Crystal; System; Theory; Remark; Thermodynamic transition level ε(+1/0) relative to the 4H-SiC valence band maximum [eV]; Thermodynamic transition level ε(0/-1) relative to the 4H-SiC valence band maximum [eV]
interstitial hydrogen close to the interface of nitridated SiO2 on the polar faces of 4H-SiC; SiO2/Si-face 4H-SiC(0001) after nitridation, within the amorphous SiO2 layer 1.1 Å from interface 1, q = +2: bound to 1 C, q = -1: bound to 1 Si; TASK; "one site in one model; the same calculation in HSE06 missed its lab check"; 1.57; 1.55